DFT results

compound; symmetry; functional; result
Er2NiS; Cmcm, orthorhombic; r2SCAN; "relative width of the superconducting gap distribution on the Fermi surface in r2SCAN, with any spin-orbit coupling correction 105 %; London magnetic penetration depth of the defect-free crystal (r2SCAN plus any SOC correction) 76 nm; ξ_clean (r²SCAN, incl. spin-orbit coupling correction, if any) 217 nm; λ × mean-squared phonon energy from r2SCAN (SOC correction included, if any) 105 meV²; logarithmically averaged phonon energy ħω_log 10.5 meV"
ordered Sc1.5Ga0.5N; P6_3/mmc, hexagonal; r2SCAN; "relative width of the superconducting gap distribution on the Fermi surface in r2SCAN, with any spin-orbit coupling correction 201 %; London magnetic penetration depth of the defect-free crystal 72.3 nm; ξ_clean (r²SCAN, incl. spin-orbit coupling correction, if any) 54 nm; λ × mean-squared phonon energy from r2SCAN (SOC correction included, if any) 365 meV²; logarithmic moment ω_log of the Eliashberg spectral function at the r2SCAN level, after any spin-orbit correction 6.6 meV"
YZr2N3; I4/mmm; r2SCAN; "relative width of the superconducting gap distribution on the Fermi surface in r2SCAN, with any spin-orbit coupling correction 38 %; London magnetic penetration depth of the defect-free crystal (r2SCAN plus any SOC correction) 41 nm; ξ_clean (r²SCAN, incl. spin-orbit coupling correction, if any) 85 nm; λ × mean-squared phonon energy from r2SCAN (SOC correction included, if any) 961 meV²; logarithmic moment ω_log of the Eliashberg spectral function at the r2SCAN level, after any spin-orbit correction 29.0 meV"
CGeV2; P6_3/mmc, hexagonal; r2SCAN; "relative width of the superconducting gap distribution on the Fermi surface in r2SCAN, with any spin-orbit coupling correction 81 %; London magnetic penetration depth of the defect-free crystal (r2SCAN plus any SOC correction) 58 nm; ξ_clean (r²SCAN, incl. spin-orbit coupling correction, if any) 163 nm; λ × mean-squared phonon energy from r2SCAN (SOC correction included, if any) 941 meV²; logarithmically averaged phonon energy ħω_log 32.0 meV"
C2PdTi3; P6_3/mmc, hexagonal; r2SCAN; "relative width of the superconducting gap distribution on the Fermi surface in r2SCAN, with any spin-orbit coupling correction 38 %; London magnetic penetration depth of the defect-free crystal (r2SCAN plus any SOC correction) 69 nm; ξ_clean (r²SCAN, incl. spin-orbit coupling correction, if any) 95 nm; λ × mean-squared phonon energy from r2SCAN (SOC correction included, if any) 710 meV²; logarithmically averaged phonon energy ħω_log 21.8 meV"
rock-salt NTi; Fm-3m, cubic; r2SCAN; "relative width of the superconducting gap distribution on the Fermi surface in r2SCAN, with any spin-orbit coupling correction 36 %; London magnetic penetration depth of the defect-free crystal (r2SCAN plus any SOC correction) 33 nm; ξ_clean (r²SCAN, incl. spin-orbit coupling correction, if any) 49 nm; λ × mean-squared phonon energy from r2SCAN (SOC correction included, if any) 1271 meV²; logarithmic moment ω_log of the Eliashberg spectral function at the r2SCAN level, after any spin-orbit correction 33.6 meV; clean-limit depairing current density 187.2 MA/cm²"
Y2ZrN3; P-3m1; r2SCAN; "relative width of the superconducting gap distribution on the Fermi surface in r2SCAN, with any spin-orbit coupling correction 45 %; London magnetic penetration depth of the defect-free crystal (r2SCAN plus any SOC correction) 50 nm; ξ_clean (r²SCAN, incl. spin-orbit coupling correction, if any) 824 nm; λ × mean-squared phonon energy from r2SCAN (SOC correction included, if any) 772 meV²; logarithmic moment ω_log of the Eliashberg spectral function at the r2SCAN level, after any spin-orbit correction 36.2 meV; clean-limit depairing current density 4.8 MA/cm²"
Sc2TcSi2; P4/mbm; r2SCAN; "relative width of the superconducting gap distribution on the Fermi surface in r2SCAN, with any spin-orbit coupling correction 72 %; London magnetic penetration depth of the defect-free crystal (r2SCAN plus any SOC correction) 72 nm; ξ_clean (r²SCAN, incl. spin-orbit coupling correction, if any) 349 nm; λ × mean-squared phonon energy from r2SCAN (SOC correction included, if any) 278 meV²; logarithmically averaged phonon energy ħω_log 18.8 meV"
Nb4InC2; Cmcm; r2SCAN; "relative width of the superconducting gap distribution on the Fermi surface in r2SCAN, with any spin-orbit coupling correction 50 %; London magnetic penetration depth of the defect-free crystal (r2SCAN plus any SOC correction) 76 nm; ξ_clean (r²SCAN, incl. spin-orbit coupling correction, if any) 132 nm; λ × mean-squared phonon energy from r2SCAN (SOC correction included, if any) 524 meV²; logarithmic moment ω_log of the Eliashberg spectral function at the r2SCAN level, after any spin-orbit correction 20.8 meV"
Ca2Pd4As3; I-4m2; r2SCAN; "relative width of the superconducting gap distribution on the Fermi surface in r2SCAN, with any spin-orbit coupling correction 48 %; London magnetic penetration depth of the defect-free crystal (r2SCAN plus any SOC correction) 70 nm; ξ_clean (r²SCAN, incl. spin-orbit coupling correction, if any) 393 nm; λ × mean-squared phonon energy from r2SCAN (SOC correction included, if any) 88 meV²; logarithmic moment ω_log of the Eliashberg spectral function at the r2SCAN level, after any spin-orbit correction 8.8 meV; clean-limit depairing current density 5.17 MA/cm²"
CuOZr3; Cmcm, orthorhombic; r2SCAN; "relative width of the superconducting gap distribution on the Fermi surface in r2SCAN, with any spin-orbit coupling correction 52 %; London magnetic penetration depth of the defect-free crystal 84.8 nm; ξ_clean (r²SCAN, incl. spin-orbit coupling correction, if any) 50 nm; λ × mean-squared phonon energy from r2SCAN (SOC correction included, if any) 235 meV²; logarithmic moment ω_log of the Eliashberg spectral function at the r2SCAN level, after any spin-orbit correction 13.5 meV"
OZr2; P312, trigonal; r2SCAN; "relative width of the superconducting gap distribution on the Fermi surface in r2SCAN, with any spin-orbit coupling correction 32 %; London magnetic penetration depth of the defect-free crystal (r2SCAN plus any SOC correction) 117 nm; ξ_clean (r²SCAN, incl. spin-orbit coupling correction, if any) 57 nm; λ × mean-squared phonon energy from r2SCAN (SOC correction included, if any) 415 meV²; logarithmically averaged phonon energy ħω_log 20.1 meV"
N3ScTi2; Immm, orthorhombic; r2SCAN; "relative width of the superconducting gap distribution on the Fermi surface in r2SCAN, with any spin-orbit coupling correction 54 %; London magnetic penetration depth of the defect-free crystal (r2SCAN plus any SOC correction) 40 nm; ξ_clean (r²SCAN, incl. spin-orbit coupling correction, if any) 133 nm; λ × mean-squared phonon energy from r2SCAN (SOC correction included, if any) 1068 meV²; logarithmic moment ω_log of the Eliashberg spectral function at the r2SCAN level, after any spin-orbit correction 36.2 meV"
N3OTi8; C2/m, monoclinic; r2SCAN; "relative width of the superconducting gap distribution on the Fermi surface in r2SCAN, with any spin-orbit coupling correction 32 %; London magnetic penetration depth of the defect-free crystal 80 nm; ξ_clean (r²SCAN, incl. spin-orbit coupling correction, if any) 19 nm; λ × mean-squared phonon energy from r2SCAN (SOC correction included, if any) 900 meV²; logarithmic moment ω_log of the Eliashberg spectral function at the r2SCAN level, after any spin-orbit correction 25.9 meV"
AsPdSe; P2_13, cubic; r2SCAN; "relative width of the superconducting gap distribution on the Fermi surface in r2SCAN, with any spin-orbit coupling correction 33 %; London magnetic penetration depth of the defect-free crystal (r2SCAN plus any SOC correction) 68 nm; ξ_clean (r²SCAN, incl. spin-orbit coupling correction, if any) 247 nm; λ⟨ω²⟩ 182 meV²; logarithmic moment ω_log of the Eliashberg spectral function at the r2SCAN level, after any spin-orbit correction 16.1 meV"
NbMoGaC; P-3m1; r2SCAN; "relative width of the superconducting gap distribution on the Fermi surface in r2SCAN, with any spin-orbit coupling correction 113 %; London magnetic penetration depth of the defect-free crystal (r2SCAN plus any SOC correction) 59 nm; ξ_clean (r²SCAN, incl. spin-orbit coupling correction, if any) 51 nm; λ × mean-squared phonon energy from r2SCAN (SOC correction included, if any) 864 meV²; logarithmic moment ω_log of the Eliashberg spectral function at the r2SCAN level, after any spin-orbit correction 23.4 meV"
La2NNi; Cmcm, orthorhombic; r2SCAN; "relative width of the superconducting gap distribution on the Fermi surface in r2SCAN, with any spin-orbit coupling correction 59 %; London magnetic penetration depth of the defect-free crystal (r2SCAN plus any SOC correction) 72 nm; ξ_clean (r²SCAN, incl. spin-orbit coupling correction, if any) 240 nm; λ × mean-squared phonon energy from r2SCAN (SOC correction included, if any) 187 meV²; logarithmic moment ω_log of the Eliashberg spectral function at the r2SCAN level, after any spin-orbit correction 13.9 meV"
In2NSc2; R-3m, rhombohedral; r2SCAN; "relative width of the superconducting gap distribution on the Fermi surface in r2SCAN, with any spin-orbit coupling correction 98 %; London magnetic penetration depth of the defect-free crystal (r2SCAN plus any SOC correction) 47 nm; ξ_clean (r²SCAN, incl. spin-orbit coupling correction, if any) 670 nm; λ × mean-squared phonon energy from r2SCAN (SOC correction included, if any) 373 meV²; logarithmically averaged phonon energy ħω_log 17.4 meV"
K2Pd4P3; I-4m2; r2SCAN; "relative width of the superconducting gap distribution on the Fermi surface in r2SCAN, with any spin-orbit coupling correction 76 %; London magnetic penetration depth of the defect-free crystal (r2SCAN plus any SOC correction) 98 nm; ξ_clean (r²SCAN, incl. spin-orbit coupling correction, if any) 12 nm; λ × mean-squared phonon energy from r2SCAN (SOC correction included, if any) 282 meV²; logarithmic moment ω_log of the Eliashberg spectral function at the r2SCAN level, after any spin-orbit correction 8.8 meV; clean-limit depairing current density 88.41 MA/cm²"